First-principles data

Q: What does GGA-PBE give for the (11-20) face of rhombohedral ZnGeN$_2$ (zinc germanium dinitride) (R3m) (9.7 Å film)?
A: The ionization energy is 5.36 eV.

Q: What does GGA-PBE give for the (010) face of monoclinic Cu1 In1 S1 Se1 (Cc) (8.1 Å film)?
A: The ionization energy is 5.06 eV.

Q: What does HSE give for an ultrathin sheet of trigonal Ge2 S5 Sb1 Sc1 (P3m1) (1 layer) (remark: doubtful)?
A: The ionization energy is 6.58 eV.

Task: estimate the GGA-PBEsol result for Se$_{\mathrm{Sn}}^{0}$ in a sheet of S1 Se1 Sn1 (under +2.4% of biaxial strain in its plane, 36-atom cell) (remark: doubtful).
Answer: ionization energy 6.24 eV

Task: estimate the GGA-PBE result for a sheet of PtSe2.
Answer: ionization energy 5.68 eV

Q: What does GGA-PBE give for the (11-20) face of rhombohedral Bi1 Li2 Nb1 O6 (R-3) (10.3 Å film)?
A: The ionization energy is 7.11 eV.

Task: estimate the GGA-PBEsol result for the (100) face of tetragonal Ag1 F6 Li2 (P4$_2$/mnm) (9.5 Å film).
Answer: ionization energy 8.81 eV

Q: What does r²SCAN give for the (11-20) face of rhombohedral ordered Ga$_{0.6}$Al$_{0.4}$P (R3m) (3.9 Å film)?
A: The ionization energy is 5.98 eV.